DFT results

HSE06@PBE predicts that ordered Ba0.5Sr0.5HfO3 in No. 123 ((001) plane strained biaxially by -0.8%) has a theoretical Eg of 5.36 eV.

DFT-LDA predicts that a sheet of Tl2ClI (remark: without LO-TO splitting) has a highest phonon wavenumber at q = 0 (without LO–TO splitting) of 153 cm⁻¹.